DFT results

Ru3NiAl4 [Pmmm], Pd substituting for Ni, 1 in 4 | DFT-r2SCAN | lattice constant a: 3.018 Å | lattice constant b: 4.149 Å | lattice constant c: 8.331 Å | mean distance from the doped site to its 14 nearest neighbours: 2.752 Å | change in volume per atom: 0.951 %
GaInCuAgTe$_4$ [No. 82], Hg$_{\mathrm{Ga}}$ center, dopant: Hg, 20% | DFT-HSE06 | calculated widest gap near the Fermi level: 0.991 eV | calculated gap between filled and empty levels: 0.000 eV